Calculated properties

transition-state theory on ωB97M-V//r2SCAN+rVV10 with a CCSD(T) cluster correction gives the reaction SiHCl3(g) + H* → SiHCl2* + HCl(g) (exchange with a surface group; the two bonds swap partners) at a surface Ge atom on hydrogen-covered germanium (001) 2×1 surface (2.56 nm² supercell) (remark: not checked against measurements) a log10 of the rate of crossing the barrier in s⁻¹ (from the gas at 1 Torr, per free site, 300 °C) of -12.4, a log10 of the rate of crossing the barrier in s⁻¹ (from the gas at 1 Torr, per free site, 400 °C) of -10.2, a log10 of the rate of crossing the barrier in s⁻¹ (from the gas at 1 Torr, per free site, 500 °C) of -8.6, a log10 of the rate constant of crossing the barrier in s⁻¹ (from the adsorbed state, 300 °C) of -4.4, a log10 of the rate constant of crossing the barrier in s⁻¹ (from the adsorbed state, 400 °C) of -1.8 and a log10 of the rate constant of crossing the barrier in s⁻¹ (from the adsorbed state, 500 °C) of 0.1.

transition-state theory on HSE06-D3(BJ)//r2SCAN+rVV10 gives the reaction O-SiH3* + MeOH → O-SiH2(OMe)* + H2 (co-reactant's ligand exchange; following O-H* + SiH3(NiPr2) → O-SiH3* + HNiPr2; the grafted Si is bonded to one O of the surface) on hydroxylated α-cristobalite SiO2(101) (single silanols, 4.9 OH/nm²) (cell area 1.63 nm²) (remark: r2SCAN+rVV10 missed its lab check on barriers; a higher saddle may lie on the way) a log10 of the rate of crossing the barrier in s⁻¹ (from the gas at 1 Torr, per free site, 100 °C) of -8.9, a log10 of the rate of crossing the barrier in s⁻¹ (from the gas at 1 Torr, per free site, 200 °C) of -7.1, a log10 of the rate of crossing the barrier in s⁻¹ (from the gas at 1 Torr, per free site, 300 °C) of -6.0, a log10 of the rate of crossing the barrier in s⁻¹ (from the gas at 1 Torr, per free site, 400 °C) of -5.1, a log10 of the rate constant of crossing the barrier in s⁻¹ (from the adsorbed state, 100 °C) of -7.2 and a log10 of the rate constant of crossing the barrier in s⁻¹ (from the adsorbed state, 200 °C) of -3.5.